DFT results

1. amorphous InGaZnO4 with a low mass density of 5.53 g cm⁻³, Zn atom (bonded to 4 O; 3.74 Å from the defect) at an O vacancy holding two H (charge +2; as one H on metal and a hydroxyl; the missing O was bonded to 2 In and 1 Zn; nearest metals In at 2.1 Å, In at 2.1 Å, Zn at 2.6 Å, Zn at 3.6 Å and Zn at 3.6 Å): HSE06 on r2SCAN geometries (remark: such values missed their lab check; a learned potential made the glass) QCC C_Q for Zn-67 27.0 MHz